Computed values

| compound | space group | functional | remark | net moment [μB per atom] |
|---|---|---|---|---|
| PtPbS | No. 198 | HSE06+D3 | - | 0.00 |
| V2CrLiO4 | No. 65 | r2SCAN+U | - | 0.00 |
| CrCl | No. 129 | r2SCAN+U | - | 0.00 |
| AgCl3 | No. 164 | GGA-PBE | - | 0.00 |
| GaZr5Sb2 | No. 140 | GGA-PBE | - | 0.00 |
| CaTiN2 | Pmmn | r²SCAN | - | 0.00 |
| Sr2CaBe3Ge3 | P-6m2 | r²SCAN | - | 0.00 |
| ScAuO2 | No. 194 | HSE | - | 0.00 |
| Li2CuAl | F-43m | GGA-PBE | - | 0.00 |
| K2S2O8 | No. 2 | r²SCAN | - | 0.00 |
| Fe2H | Pnnm | GGA-PBE | - | 0.00 |
| Li2KAs | No. 59 | GGA-PBE | - | 0.00 |
| Sn2Sc2Li | No. 127 | GGA-PBE | - | 0.00 |
| CrErO3 | No. 62 | GGA-PBE | 4f moments left out | 0.00 |
| MnOF | I-42d | r2SCAN+U | - | 1.33 |
| PdI2Br2 | Cmmm | rev-vdW-DF2 | - | 0.00 |